Mg3O7Ti2 (C2/m) was studied in HSEsol, where its computed min. direct gap equals 4.46 eV and its D_calc equals 3.79 g/cc.

Within DFT-PBE, GdCl3 (P63/m) is found to have a total magnetic moment per atom of 0.00 Bohr magnetons per atom. In the lab, it shows a saturation moment per atom of 1.75 μB.

Within DFT-PBE, B2Pt6ScTm (P4mm) (remark: 4f moments left out) is found to have a total magnetic moment per atom of 0.00 Bohr magnetons per atom.

Within DFT-r2SCAN, CaI6Yb2 (P42/m) is found to have a computed E_gap of 1.09 eV.

Within r²SCAN+rVV10, CaGeMn (P4/nmm) is found to have a D_calc of 4.40 g/cc and a cohesive energy of 3.87 eV per atom.

Within DFT-HSE06, AlCoLi2S4 (P2/c) is found to have a computed E_gap of 2.28 eV.

Within DFT-r2SCAN, NaCaSb (F-43m) is found to have a volume per atom of 33.2 Å^3/atom.

O6TaTlW (Ima2) was studied in r²SCAN, at 0 K, by one route, where its spontaneous polarization equals 49.4 μC cm⁻².

AlAuO2 (R-3m) was studied in r²SCANh, where its E_form equals -2.09 eV per atom.

B6HfTb2 (P6/mmm) was studied in DFT-PBE, where its elastic shear modulus equals 176.1 GPa and its modulus of elasticity in tension equals 403 GPa.

CsBaLuI6 (P312) was studied in DFT-PBE, where its E_form equals -1.56 eV per atom.

Within PBE0, AlBBeO4 (R3) is found to have an E_form of -2.83 eV per atom.